Simulation summary

Ge, sulfur–bismuth defect pair (S(Ge)–Bi(Ge)), at the measured lattice, charge +1, atom: S with 3 Ge at 2.40 Å, part of the defect by PBEsol ΔSCF on r²SCAN geometries (remark: such values missed their lab check, which had only other elements; one k-point can split like atoms by about 0.3 eV; less sure, as charge may have moved towards the hole) -> core-level S 2p binding-energy shift (relative to S on Ge's site at charge 0) 0.11 eV
2H-MoS2, titanium–fluorine defect pair (Ti(Mo)–F(S)), 2H polytype, at the measured lattice, charge -1, atom: S with 1 Ti at 2.39 Å and 2 Mo at 2.41 to 2.42 Å, 2.4 Å from the defect by HSE06 ΔSCF on r²SCAN geometries (remark: such values missed their lab check, which had only other elements) -> core-level S 2p binding-energy shift (relative to the perfect crystal) -0.94 eV
a-Al2O3 on monolayer MoS2, S atom (bonded to 3 Mo at 2.39 Å; 3.1 Å from the defect's centre; 1.5 Å into the monolayer MoS2 from the interface) at an O dangling bond (backed by two Al) (charge -1; 1.1 Å into the amorphous Al2O3 from the interface) in a stack by HSE06 ΔSCF on HSE06+D3(BJ) geometries (remark: atoms' shifts narrowly missed their lab check; one small model of the interface; includes a wider rearrangement of the stack) -> core-level S 2p binding-energy shift (relative to the mean line inside the monolayer MoS2 without the defect) -0.29 eV
AlN, sulfur–germanium defect pair (S(N)–Ge(Al)), charge 0, atom: S with 3 Al at 2.22 to 2.25 Å and 1 Ge at 2.49 Å, part of the defect by HSE06 ΔSCF on r²SCAN geometries (remark: such values missed their lab check, which had only other elements) -> core-level S 2p binding-energy shift (relative to S on N's site at charge +1) -0.75 eV